DFT results

CCSD(T)//ωB97X-D3(BJ) gives the gas-phase dissociative ionization e⁻ + Te(NHMe)2 → Te(NHMe) + NHMe⁺ (rearranged) + 2 e⁻ (remark: not checked against measurements) a thermochemical reaction threshold ΔE(0 K) of 8.05 eV. r2SCAN-D4//ωB97X-D3(BJ) predicts that the gas-phase dissociative ionization e⁻ + Co(acac) → Co⁺ + acac + 2 e⁻ (acac: acetylacetonato) (remark: not checked against measurements) has a thermochemical reaction threshold ΔE(0 K) of 11.84 eV.